Calculated properties

1. trigonal Pt3Ag2 (space group P-3m1), Ir dopant on a Pt site (IrPt) (next to 3 Ag and 9 Pt), on 1 of 21 sublattice sites: r²SCAN density of states within about 0.4 eV of the Fermi level 0.760 states/eV per atom
2. γ-trititanium pentaoxide: AM05 density of states within about 0.4 eV of the Fermi level 0.726 states/eV per atom
3. Mg4IrNiIn2 (space group P-6m2), Al substituting for Mg (next to 3 In, 3 Ir, 4 Mg and 1 Ni), 6.25% Al: LDA density of states within about 0.4 eV of the Fermi level 0.449 states/eV per atom
4. La2Ag3InAl4 (space group P-4m2), Au substituting for Ag (5-fold site), 1 in 12: OFR2 density of states within about 0.4 eV of the Fermi level 0.453 states/eV per atom
5. Pd5Au2Al (space group I4/mmm), neutral Pd vacancy (next to 4 Al and 8 Pd), 32-atom cell: vdW-DF density of states within about 0.4 eV of the Fermi level 0.594 states/eV per atom
6. AgCo3CuAl3 (space group P4mm): AM05 density of states within about 0.4 eV of the Fermi level 0.772 states/eV per atom, spin polarisation near the Fermi level -52.76 %, largest spin moment on one atom 1.636 μB
7. BaCa2Mg9 (space group C2/m), Cu substituting for Mg (site 2 of 3), 1 in 27: PBEsol density of states within about 0.4 eV of the Fermi level 0.651 states/eV per atom
8. monoclinic CaRhFeAsP (space group C2): HSE06 density of states within about 0.4 eV of the Fermi level 0.233 states/eV per atom
9. orthorhombic NbIr (space group Pmma), Hf dopant on a Nb site (HfNb) (site 1 of 2), on 1 of 12 sublattice sites: TM density of states within about 0.4 eV of the Fermi level 0.874 states/eV per atom
10. hexagonal HfRh6Si4 (space group P-6m2), Ir dopant on a Rh site (IrRh) (5-fold site), on 1 of 18 sublattice sites: PBEsol density of states within about 0.4 eV of the Fermi level 0.402 states/eV per atom
11. monoclinic SnHf2MoS8 (space group C2/m), neutral Li at an interstitial site (Li(i)), cell size N_atoms = 24: PBEsol density of states within about 0.4 eV of the Fermi level 0.366 states/eV per atom
12. cubic ZrMnRh2 (space group Fm-3m), neutral Mn-on-Rh antisite defect (MnRh), cell size N_atoms = 32: LDA density of states within about 0.4 eV of the Fermi level 0.619 states/eV per atom, spin polarisation near the Fermi level -16.44 %, net spin moment of the cell 38.67 μB, largest spin moment on one atom 3.756 μB
13. Sc4Ag2CuAl (space group R-3m), Zn substituting for Ag, 1 in 8: r2SCAN+D3(BJ)+SOC density of states within about 0.4 eV of the Fermi level 0.721 states/eV per atom
14. rhombohedral Ti2HfNb2C5 (space group R3m), neutral Nb-on-Ti antisite defect (NbTi) (site 2 of 2), cell size N_atoms = 40: r²SCAN density of states within about 0.4 eV of the Fermi level 0.265 states/eV per atom
15. rhombohedral PtB (platinum monoboride) (space group R-3m), Ni dopant on a Pt site (NiPt), on 1 of 14 sublattice sites: PBEsol (remark: doubtful) density of states within about 0.4 eV of the Fermi level 0.226 states/eV per atom
16. rhombohedral Ti5Ru2C3 (space group R-3m), neutral Ru vacancy defect (VRu), cell size N_atoms = 40: PBEsol density of states within about 0.4 eV of the Fermi level 0.524 states/eV per atom
17. CoPt2 (space group I4/mmm), Pd substituting for Pt, 1 in 18: PBEsol density of states within about 0.4 eV of the Fermi level 1.065 states/eV per atom, spin polarisation near the Fermi level -39.18 %, net spin moment of the cell 24.24 μB, largest spin moment on one atom 2.033 μB
18. L10 TaIr, Nb dopant on a Ta site (NbTa), doped with 6.25% niobium: OFR2 density of states within about 0.4 eV of the Fermi level 0.747 states/eV per atom
19. trigonal Co2Ga2Sn (space group P-3m1), Si dopant on a Ga site (SiGa), doped with 8.33% silicon: r²SCAN density of states within about 0.4 eV of the Fermi level 0.644 states/eV per atom
20. orthorhombic LaPdAgAl2 (space group Cmme): BEEF-vdW density of states within about 0.4 eV of the Fermi level 0.689 states/eV per atom
21. orthorhombic ordered LaIn1.5Al0.5 (space group Fmmm): PBEsol density of states within about 0.4 eV of the Fermi level 0.594 states/eV per atom
22. monoclinic In5GaN4Sb2 (space group Cm): optB88-vdW density of states within about 0.4 eV of the Fermi level 0.157 states/eV per atom
23. trigonal Ti3NbAl2C2 (space group P3m1), Hf dopant on a Nb site (HfNb), on 1 of 4 sublattice sites: PBEsol density of states within about 0.4 eV of the Fermi level 0.396 states/eV per atom
24. hexagonal CaMg6Zn6 (space group P6/mmm): r2SCAN+D3(BJ) density of states within about 0.4 eV of the Fermi level 0.289 states/eV per atom
25. Hf3N (space group P6322), neutral Ne interstitial, 24-atom cell: r²SCAN (remark: doubtful: the average over energy may be far from the value at the Fermi level itself, and can even change the other way) density of states within about 0.4 eV of the Fermi level 0.423 states/eV per atom
26. TiCu6Al6 (space group C2/m): mBEEF density of states within about 0.4 eV of the Fermi level 0.310 states/eV per atom
27. hexagonal Ba4Mg2RhCu (space group P-6m2): HSE06 density of states within about 0.4 eV of the Fermi level 0.698 states/eV per atom
28. hexagonal Th5Pb4 (space group P6_3/mcm): r2SCAN+SOC density of states within about 0.4 eV of the Fermi level 0.772 states/eV per atom
29. A15 V3Ir (space group Pm-3n): AM05 density of states within about 0.4 eV of the Fermi level 0.853 states/eV per atom
30. rhombohedral TiCuAl5 (space group R3m), Zr dopant on a Ti site (ZrTi), on 1 of 4 sublattice sites: optB88-vdW density of states within about 0.4 eV of the Fermi level 0.561 states/eV per atom
31. hexagonal YCo3Ir2 (space group P6/mmm): LDA density of states within about 0.4 eV of the Fermi level 1.657 states/eV per atom, spin polarisation near the Fermi level -34.34 %, largest spin moment on one atom 1.193 μB
32. orthorhombic Co2NiCu5 (space group Pmm2), neutral Co-on-Cu antisite defect (CoCu) (site 4 of 5), cell size N_atoms = 32: r2SCAN+rVV10 density of states within about 0.4 eV of the Fermi level 0.610 states/eV per atom, spin polarisation near the Fermi level -46.77 %, net spin moment of the cell 17.34 μB, largest spin moment on one atom 1.947 μB